First-principles data

Crystal  Symmetry  Functional  Result
monoclinic tin tungstate (SnWO4)  P2/c  r2SCAN+U with independent particles and r2SCAN+U's gap, at long wavelengths  long-wavelength birefringence in the independent-particle approximation 0.244; index of refraction n(λ → ∞) at the independent-particle level 2.29
tetragonal Gd2Mo2O7  I41/a  r2SCAN+U  volume 12.7 Å³/atom